| Compound | Symmetry | Case | Functional | Remark | Result |
|---|---|---|---|---|---|
| Y2MgCo2 | C2/c | - | r²SCAN | - | mean spins by Hirshfeld partitioning (Co) 1.19 μB |
| Ag2ZnIn2S5 | Cm | - | r2SCAN+SOC | The undoped crystal's own electrons and holes change the coefficient by 10 μV/K or more up to 10¹⁸ per cm³ at 600 K and up to 10¹⁹ at 900 K, and the second set's often at heavier doping and lower temperature too. Those values, of which some even have their sign reversed, hang on the gap, and on giving electrons and holes the same relaxation time. r2SCAN usually makes a gap too narrow. HSE06 gives these bands a gap of 1.25 eV | S_undoped(300 K) with DOS scattering -986 μV K⁻¹ |
| Mn2Ir | Pnma | - | r²SCAN | - | EFG tensor eigenvalue Vzz for Ir 10.5 ×10²¹ V/m²; asymmetry parameter of the electric field gradient at Ir 0.36; Ir quadrupolar coupling constant CQ (absolute value) 207 MHz; highest pure quadrupole resonance frequency of iridium 106 MHz |
| Mg4AuSn | Pnma | 197Au nuclear gamma resonance (NGR) spectrum | r²SCAN | - | quadrupolar splitting for Au 2.11 mm/s; EFG tensor eigenvalue Vzz for Au 19.7 ×10²¹ V/m²; asymmetry parameter of the electric field gradient at Au 0.24 |
| CaFeIn5 | P4/mmm | - | r²SCAN | - | distance to the convex hull 68 meV per atom |
| Tl6MoBr12 | P-1 | - | r2SCAN+rVV10 | - | thallium 6p occupation number per atom 0.9; EF-referenced center of mass of the occupied Mo 4d partial DOS -3.19 eV |
| AuSnAsTe3 | P21/m | 197Au Mössbauer spectrum | r2SCAN+rVV10 | - | quadrupolar splitting for Au -1.39 mm/s; EFG tensor eigenvalue Vzz for Au -12.6 ×10²¹ V/m²; asymmetry parameter of the electric field gradient at Au 0.52 |
| ScIrZn | Cmcm | - | r²SCAN | - | EFG tensor eigenvalue Vzz for Ir 17.6 ×10²¹ V/m²; asymmetry parameter of the electric field gradient at Ir 0.66 |
| calciotantite (CaTa4O11) | - | conduction-band electrons | r2SCAN+SOC | - | maximum power factor divided by relaxation time at room temperature 10 ×10¹⁰ W/(m K² s); maximum power factor divided by relaxation time at 600 K 16 ×10¹⁰ W/(m K² s); maximum power factor divided by relaxation time at 900 K 20 ×10¹⁰ W/(m K² s) |
| Sc2(HPO3)3 | P63/m | at 300 K | r²SCAN | - | 100 × τ_4ph⁻¹/τ_total⁻¹ for heat-carrying modes 14; wave-like tunneling share of κL in percent 13 |
| MgS | R3m | p-type conduction | r2SCAN+SOC | - | maximum power factor divided by relaxation time at room temperature 9.3 ×10¹⁰ W/(m K² s); maximum power factor divided by relaxation time at 600 K 30 ×10¹⁰ W/(m K² s); maximum power factor divided by relaxation time at 900 K 50 ×10¹⁰ W/(m K² s) |
| SrHgF6 | R-3m | - | r²SCAN | - | Hg quadrupolar coupling constant CQ (absolute value) 101 MHz; highest pure quadrupole resonance frequency of mercury 50.4 MHz |
| Ba2BiInS5 | Cmc21 | - | r2SCAN+rVV10 | - | rms displacement of Ba along the a axis at 298 K 0.092 angstrom; Ba rms displacement from equilibrium along b, ⟨u_b²⟩^(1/2), at 298 K 0.111 angstrom; rms displacement of Ba along c at 298 K 0.111 angstrom; rms displacement of Bi along the a axis at 298 K 0.101 angstrom; Bi rms displacement from equilibrium along b, ⟨u_b²⟩^(1/2), at 298 K 0.101 angstrom; rms displacement of Bi along c at 298 K 0.107 angstrom |
| AgBSe2 | C2/c | - | HSE06+SOC | - | intrinsic S at 900 K 86 μV K⁻¹ |
| cubic AgCl(100) covered by cubic ZnGa2O4(100) | - | - | r2SCAN+rVV10 with HSE06 band edges | this method missed its lab check | conduction band discontinuity ΔEc (positive if higher in ZnGa2O4) 0.41 eV |
| Hf2TiIr3 | Immm | - | r²SCAN | - | EFG tensor eigenvalue Vzz for Hf -7.98 ×10²¹ V/m²; asymmetry parameter of the electric field gradient at Hf 0.47; Hf quadrupolar coupling constant CQ (absolute value) 650 MHz; highest pure quadrupole resonance frequency of hafnium 136 MHz |